Computed values

compound	symmetry	case	method	electron affinity [eV]
AuGaTe2	P3m1	(11-20)-oriented surface, 6.6 Å film	DFT-LDA	4.94
BaFI	-	sheet	GGA-PBE	2.20